Calculated properties

Crystal; Space group; Method; Volume [Å³/atom]
Na2InGaTe4; I-4; r²SCAN+rVV10; 35